Computed values

Sc3MgRh2 (P4/mmm), (001) surface, ending in Sc over Rh and, on the other side, ending in Mg over Sc / DFT (r2SCAN) / mean specific surface energy: 0.99 J/m² / average tensile surface stress (τ_11 + τ_22)/2: 1.0 N/m